Fe$_{2}$AlB$_{2}$ (space group P4/mbm) | r²SCAN+SOC | local orbital moment on Fe for spin quantisation along the c axis 0.012 Bohr magnetons | local orbital moment on B for spin quantisation along the c axis -0.001 Bohr magnetons | μ$_{orb}$ of Fe (spins ∥ a) 0.013 Bohr magnetons | μ$_{orb}$ of B (spins ∥ a) -0.003 Bohr magnetons
FeAgAl$_{2}$ (space group P4/mmm) | r²SCAN+SOC | local orbital moment on Fe for spin quantisation along the c axis 0.033 Bohr magnetons | μ$_{orb}$ of Fe (spins ∥ a) 0.042 Bohr magnetons
Pb$_{5}$I$_{2}$F$_{8}$ (space group R3m), conduction electrons | r²SCAN+SOC | (PF/τ)_max (300 K) 8.2 ×10¹⁰ W/(m K² s) | (PF/τ)_max (600 K) 9.9 ×10¹⁰ W/(m K² s) | (PF/τ)_max (900 K) 11 ×10¹⁰ W/(m K² s)
Sr$_{2}$PtIn$_{6}$ (space group P$\bar{3}$m1) | r2SCAN | V$_{zz}$ at the Pt nucleus -2.85 ×10²¹ V/m² | (V$_{xx}$ − V$_{yy}$)/V$_{zz}$ at the Pt site 0.00
lithium nitrate (space group #167), 300 K | r2SCAN | lattice thermal conductivity along the a axis within a single 100 nm grain 2.7 W/(m K) | lattice thermal conductivity along the b axis within a single 100 nm grain 2.7 W/(m K) | grain-interior phonon thermal conductivity parallel to c at 100 nm grain size 3.0 W/(m K)
K$_{2}$In$_{2}$RuO$_{6}$ (space group C2/m) | r²SCAN shifted to the HSE06 gap | α$_{direct}$ at λ = 589 nm 34 per μm
PdAgAuSn2 (space group P4/nmm), 197Au Mössbauer spectrum | r2SCAN | Au Mössbauer ΔE$_{Q}$ -1.59 mm/s | V$_{zz}$ at the Au nucleus -15.0 ×10²¹ V/m² | (V$_{xx}$ − V$_{yy}$)/V$_{zz}$ at the Au site 0.00
NiAuBi$_{3}$ (space group C2/m), 197Au Mössbauer spectroscopy | r2SCAN | Au Mössbauer ΔE$_{Q}$ -1.29 mm/s | V$_{zz}$ at the Au nucleus -11.9 ×10²¹ V/m² | (V$_{xx}$ − V$_{yy}$)/V$_{zz}$ at the Au site 0.38
Zr$_{12}$PtIn$_{3}$ (space group P4/mmm) | r2SCAN | V$_{zz}$ at the Pt nucleus -2.33 ×10²¹ V/m² | (V$_{xx}$ − V$_{yy}$)/V$_{zz}$ at the Pt site 0.00
Ba$_{4}$MgSbO$_{8}$ (space group Cmmm) | r2SCAN | Curie temperature 85 K | mean-field transition temperature T$_{MF}$ 168 K | Θ$_{CW}$ 168 K | energy span of the magnon dispersion 319 meV | spin wave stiffness parameter D$_{sw}$ 418 meV Å² | exchange stiffness A 0.75 pJ/m
Ca$_{2}$Cu$_{3}$AuAs$_{4}$ (space group P$\bar{4}$m2) | r2SCAN | Au quadrupolar coupling magnitude 37.2 MHz | max. NQR freq. (Au) 18.6 MHz
MgIrAs (space group P$\bar{6}$2m) | r2SCAN | V$_{zz}$ at the Ir nucleus 7.01 ×10²¹ V/m² | (V$_{xx}$ − V$_{yy}$)/V$_{zz}$ at the Ir site 1
V$_{2}$CrRh (space group P4/mmm) | r2SCAN | spin wave stiffness parameter D$_{sw}$ 4180 meV Å² | exchange stiffness A 34 pJ/m
Fr$_{2}$CoCl$_{5}$ (space group I4mm) | r²SCAN+U+rVV10 | distance between the nearest cobalt and chlorine atoms 2.26 Å | distance between the nearest francium and chlorine atoms 3.61 Å
Ba8AuBi5 (space group I-4), 197Au Mössbauer spectrum | r²SCAN+rVV10 | Au Mössbauer ΔE$_{Q}$ -0.15 mm/s | V$_{zz}$ at the Au nucleus -1.45 ×10²¹ V/m² | (V$_{xx}$ − V$_{yy}$)/V$_{zz}$ at the Au site 0.00
Sm(OH)$_{2}$Cl (space group Pnma), T/K = 300 | r2SCAN | 4ph percentage of the scattering rate of heat-carrying modes 8 | wave-like tunneling share of κ$_{L}$ in percent 5